Simulation summary

Within r²SCAN+rVV10, LaPdRuSn2 (I-4m2) (+1.6% uniaxial strain along [001]) is found to have a density of electronic states g(E) within roughly 0.2 eV on either side of the Fermi level of 0.576 states/eV per atom.
Within DFT-PBEsol, CCd3Sc (Pm-3m) is found to have a formation energy of 0.69 eV/atom.
In4PAs2Sb (Amm2) (+0.8% uniaxial strain along [010]) was studied in DFT-PBE, where its V/N equals 30.6 Å3/atom.
Se6TiW2 (R-3) was studied in rev-vdW-DF2, where its V/N equals 20.7 Å3/atom.
Within PBEsol+SOC, Cr3Os (Pm-3n) is found to have a density of electronic states g(E) within roughly 0.2 eV on either side of the Fermi level of 1.393 states/eV per atom.
Ge9SiSn2 (Cm) (-0.75% uniaxial strain parallel to [001]) was studied in DFT (LDA), where its lattice parameter a equals 7.036 angstrom, its unit cell dimension b equals 12.23 angstrom, its c-axis lattice parameter equals 6.981 angstrom, its D_calc equals 5.382 g/cm³, its average nearest-neighbour interatomic distance equals 2.436 angstrom and its minimum distance from Sn to its nearest neighbors equals 2.575 angstrom.
Within PBE+U, Ca2IrMnO6 (P21/c) is found to have a formation energy of -2.33 eV/atom.
Within PBE+D3(BJ), HfSSe3W (P3m1) is found to have a formation energy of -0.90 eV/atom.